DFT results

crystal	symmetry	method	result
Ni-Pd compound Ni5Pd4	Immm, #71	r2SCAN	modulus of elasticity in shear 76 GPa; tensile modulus 201 GPa
NiGaSb	R-3m	r2SCAN	atomic volume 17.9 Å3/atom